## Cu2CdSnSeS3 [Cm]
r²SCAN results
ρ: 5.04 g/cm^3
energy above the lowest-energy combination of other phases: 18 meV atom⁻¹
E_coh: 3.43 eV atom⁻¹

## CsCl-type CaPd [Pm-3m], (221) surface
r²SCAN results
vacuum work function: 3.02 eV

## (0001)-oriented thallium bismuth telluride surface [R-3m]
r2SCAN+rVV10 results
IP: 4.27 eV

## Ti5VC3 [C2/m]
r²SCAN results
ρ: 4.72 g/cm^3
energy above the lowest-energy combination of other phases: 58 meV atom⁻¹
E_coh: 6.36 eV atom⁻¹
DOS(EF): 0.57 per eV per atom

## Cr3Al2B2 [Cmmm], treated as non-magnetic
r²SCAN results
ρ: 5.26 g/cm^3
E_coh: 4.47 eV atom⁻¹
DOS(EF): 1.135 per eV per atom

## Cu2NiSnO4 [P2/m]
r²SCAN results
bulk modulus: 148 GPa

## (10-14)-oriented Fe4CoIn2 surface [R-3m]
r²SCAN results
specific surface energy: 1.50 J m-2

## In2Se [P-3m1]
r2SCAN+rVV10 results
formation energy from the elements: -0.39 eV atom⁻¹

## (0001)-oriented Fe3GaAl surface [R-3m]
r²SCAN results
specific surface energy: 1.57 J m-2

## Ga5As3Te3 [Pc]
r²SCAN results
ρ: 5.45 g/cm^3
energy above the lowest-energy combination of other phases: 18 meV atom⁻¹
E_coh: 3.10 eV atom⁻¹

## Hf3As [C2/c]
r²SCAN results
bulk modulus: 138 GPa

## η6-Cu5Sn4 [C2]
RPBE results
remark: +0.90 eV and +0.74 eV on other faces
O adsorption energy (RPBE): 0.602 eV

## Hf2NiGa3 [Cm]
r²SCAN results
surface energy γ of the lowest-energy face in its most stable termination: 1.41 J m-2
work function Φ for the most stable facet and termination: 4.46 eV

## stannite-type copper magnesium tin selenide
r²SCAN results
bulk modulus: 59 GPa

## Hf2ZrNi4Si4 [Immm], F interstitial (F_i)
r²SCAN results
binding energy of an extra fluorine atom to the host lattice: 0.47 eV
excess volume of the cell with one added F atom over the pristine cell: 10.6 Å^3
change in the cell's net magnetic moment due to a single fluorine interstitial: 0.00 μ_B

## zinc-blende indium phosphide
r²SCAN results
r2SCAN high-frequency relative permittivity: 9.73
expt.: electronic permittivity = 9.61 (zincblende, from oscillator fit, infrared reflectance)

## tau-boride Co21Al2B6, element: B, temperature: 1200, vacancies: 2
PET-OMat, by classical dynamics results
remark: an upper limit
log₁₀ D*(B) (value or upper bound, 1200 K, 2% B vacancies, uMLIP MD): -7.86 cm²/s

## orthorhombic La2CoO4 [Cmce]
r2SCAN+U results
shear modulus G: 62 GPa
Young's modulus E: 162 GPa

## (10-1)-oriented Hg3Cd8OsTe12 surface [P1]
r2SCAN+rVV10 results
specific surface energy: 0.34 J m-2

## K3LiPtO4 [C2/c]
HSE results
remark: the magnetic order is undecided
site magnetic moment (max.): 0.73 μ_B
magnetisation μ0M: 0.00 T
E(lowest non-FM order) − E(FM): -1 meV per magnetic atom

## Mg3Hg12WS16 [I-43m], (103) surface
r2SCAN+rVV10 results
remark: perhaps lowered by a distortion
specific surface energy: 0.32 J m-2

## (120)-oriented Ti3Mo3B4 surface [Amm2]
r²SCAN results
vacuum work function: 4.47 eV

## La2MgO4 [Cmce]
HSE results
computed Eg (direct): 4.85 eV
ρ: 6.34 g/cm^3
energy above the lowest-energy combination of other phases: 58 meV atom⁻¹

## Y7In3N2 [I4/mmm]
r2SCAN+rVV10 results
bulk modulus: 80 GPa